Simulation summary

amorphous SiO2 surface with an OH density of 4.1 nm⁻², reaction O-[C4H12NSi]* + Hf(NMe2)4 → O-Hf(NMe2)3* + [C4H12NSi]NMe2 (Hf(NMe2)4 = tetrakis(dimethylamido)hafnium) at a full inhibitor layer of bis(dimethylamino)dimethylsilane (bound by SiMe2(NMe2)2 + H* → SiC4H12N* + C2H7N; 2.1 per nm²), A = 1.45 nm² per cell
functional: rev-vdW-DF2//r2SCAN+rVV10
remark: not checked against measurements; one patch of a glass that a learned potential made; the slab has a lower form
transition-state energy relative to the separated reactants: 1.51 eV
E_a from the adsorbed state: 2.14 eV
reaction energy with the products still adsorbed, referenced to the separated reactants: 0.31 eV
energy of the separated products relative to the separated reactants: -0.27 eV

bare Mo(110) slab, reaction Mo(CO)6 → Mo(CO)6* (between the inhibitors) at a full inhibitor layer of pyridine (bound by pyridine → C5H4N* + ½ H2; 4.6 per nm²), less one molecule per cell,, A = 1.54 nm² per cell
functional: optB88-vdW//r2SCAN+rVV10
remark: not checked against measurements; the top may be a constrained point on the way into the layer
transition-state energy relative to the separated reactants: -0.22 eV

bare W(110), reaction Mo(CO)6 → Mo(CO)5* + CO* at a full inhibitor layer of butyltrihydroxysilane (bound by Si(nBu)(OH)3 → SiC4H11O3* + ½ H2; 5.4 per nm²), 1.48 nm² cell
functional: r2SCAN+rVV10
remark: not checked against measurements; a structure isn't fully relaxed; from a constrained structure, not a true saddle; the inhibitors move aside, over an unknown barrier
transition-state energy relative to the separated reactants: 7.61 eV
E_a from the adsorbed state: 8.03 eV
TS energy on the inhibited surface relative to that on the uninhibited surface, each at its best site: 13.21 eV

amorphous Si3N4 with 4.3 NH2 and 4.3 NH per 100 Å² of surface, reaction [C11H19O2]* + HfCl4 → Cl* + [C11H19O2]HfCl3 at a full inhibitor layer of 2,2,6,6-tetramethyl-3,5-heptanedione (enol) (bound by Hthd + NH2* → C11H19O2* + NH3; 1.7 per nm²), less one molecule per cell,, A = 1.16 nm² per cell
functional: HSE06-D3(BJ)//r2SCAN+rVV10
remark: not checked against measurements; its edge-sharing tetrahedra may be unusually reactive; one patch of a glass that a learned potential made; the reference layer relaxed to a lower form; the slab has a lower form
transition-state energy relative to the separated reactants: 0.49 eV
E_a from the adsorbed state: 2.71 eV
reaction energy with the products still adsorbed, referenced to the separated reactants: -1.64 eV
energy of the separated products relative to the separated reactants: -0.43 eV

amorphous HfO2 surface with an OH density of 6.7 nm⁻², reaction O-H* + HfCp(NMe2)3 → O-Hf(C5H5)(NMe2)2* + HNMe2 (HfCp(NMe2)3 = (cyclopentadienyl)tris(dimethylamido)hafnium) at a full inhibitor layer of methanesulfonic acid (bound by MeSO3H + OH* → CH3SO3* + H2O; 4.2 per nm²), less one molecule per cell,, A = 1.19 nm² per cell
functional: ωB97M-V//r2SCAN+rVV10
remark: not checked against measurements; a spectator ligand has slipped on or left its metal; an unconfirmed saddle; one patch of a glass that a learned potential made; the reference layer relaxed to a lower form
transition-state energy relative to the separated reactants: 0.59 eV
E_a from the adsorbed state: 1.63 eV
TS energy on the inhibited surface relative to that on the uninhibited surface, each at its best site: 2.40 eV

bare Ru(0001) slab, reaction Ru(PhEt)(Et-chd) → Ru(PhEt)* + Et-chd* (Ru(PhEt)(Et-chd) = (1-ethyl-1,4-cyclohexadiene)(ethylbenzene)ruthenium) at a full inhibitor layer of (dimethylamino)trimethylsilane (bound by SiMe3(NMe2) → SiC5H14N* + ½ H2; 1.9 per nm²), A = 1.57 nm² per cell
functional: r2SCAN+rVV10
remark: not checked against measurements; from a constrained structure, not a true saddle; the inhibitors move aside, over an unknown barrier
transition-state energy relative to the separated reactants: 2.04 eV
E_a from the adsorbed state: 2.37 eV
TS energy on the inhibited surface relative to that on the uninhibited surface, each at its best site: 4.15 eV

amorphous Al2O3 with 7.2 OH per nm², reaction [C5H7O2]* + HfCl4 → Cl* + [C5H7O2]HfCl3* at a full inhibitor layer of acetylacetone (enol) (bound by Hacac + OH* → C5H7O2* + H2O; 3.6 per nm²), 1.11 nm² cell
functional: ωB97M-V//r2SCAN+rVV10
remark: not checked against measurements; an unconfirmed saddle; one patch of a glass that a learned potential made; the slab has a lower form
transition-state energy relative to the separated reactants: -0.46 eV
E_a from the adsorbed state: 1.28 eV

bare Co(0001), reaction [C5H7O2]* + Hf(NMe2)4 → NMe2* + [C5H7O2]Hf(NMe2)3* (Hf(NMe2)4 = tetrakis(dimethylamido)hafnium) at a full inhibitor layer of acetylacetone (enol) (bound by Hacac → C5H7O2* + ½ H2; 2.7 per nm²), 1.47 nm² cell
functional: rev-vdW-DF2//r2SCAN+rVV10
remark: not checked against measurements; a higher saddle may lie on the way; an unconfirmed saddle
transition-state energy relative to the separated reactants: 2.06 eV
E_a from the adsorbed state: 2.68 eV

bare Cu(111) slab, reaction [C6H4N3]* + HfCp(NMe2)3 → NMe2* + [C6H4N3]Hf(C5H5)(NMe2)2* (HfCp(NMe2)3 = (cyclopentadienyl)tris(dimethylamido)hafnium) at a full inhibitor layer of benzotriazole (bound by benzotriazole → C6H4N3* + ½ H2; 4.7 per nm²), less one molecule per cell,, A = 1.48 nm² per cell
functional: rev-vdW-DF2//r2SCAN+rVV10
remark: not checked against measurements; a higher saddle may lie on the way; a surface atom is drawn up, over an unknown barrier; from a constrained structure, not a true saddle
transition-state energy relative to the separated reactants: 1.80 eV
E_a from the adsorbed state: 2.48 eV

SiOCN (amorphous, 11 at% H, model formula Si40O40N18C10H14), reaction Si-C + H2O → Si-OH + H-C of one molecule with one Si-C bond, at one 1.98 Å bond picked for a low transition state and for a low product, with the attacked Si bonded to 2 O, 1 N and 1 C, and the leaving C to 2 H and 2 Si at angles of 97°, 109° and 140° to the bond
functional: r2SCAN+rVV10
remark: barely checked against measurements; the glass is a bond-switching model; probably about 0.2 eV too low, to judge by coupled cluster on molecules
TS energy (relative to the isolated molecule and bare glass): 0.39 eV
barrier height from the molecule's lowest-energy configuration adjacent to the bond: 1.07 eV